Computed values

reactant complex of the gas-phase ligand exchange WH2Cp2 + AlH3 → WH3Cp + AlH2Cp, multiplicity: singlet | ωB97X-D3(BJ) | entropy difference ΔS vs. free reactants (298 K, 1 bar): -157.0 J/(mol K) | length of the extra tungsten-aluminum bond connecting the two reaction partners: 2.86 Å | W–Al Mayer BO (additional inter-reactant bond): 0.39 | length of the extra hydrogen-aluminum bond connecting the two reaction partners: 2.02 Å | H–Al Mayer BO (additional inter-reactant bond): 0.17 | overall charge on the first reactant's atoms by Hirshfeld (stockholder) partitioning: 0.43 e
TiN(111), with a full layer of O in the places of the next N, and H on one O in three, aniline adsorbed, 0.93 nm² cell | rev-vdW-DF2//r²SCAN+rVV10 (remark: not checked against measurements) | non-dissociative adsorption energy (negative if bound): -0.86 eV
CH2CHCH2 on Co/Si-terminated CoSi2(110) | r²SCAN+rVV10//rev-vdW-DF2 (remark: the same calculation in rev-vdW-DF2 missed its lab check) | formation energy referenced to gas-phase CH4 and H2: 2.26 eV
lone Co adatom on the Ni-alloyed Cu(100) surface, with Ni in 25% of top-layer sites | r²SCAN+rVV10 (remark: the added element's arrangement is assumed) | shortest distance to an Ni atom at the most stable adsorption site: 2.29 Å | z_ad − z_top(clean) at the lowest-energy site: 1.53 Å | Bader charge in the ground-state adsorption site: 0.17 e | magnitude of the Hirshfeld atomic spin population N↑ − N↓ of the adatom at the minimum-energy site: 2.17 μB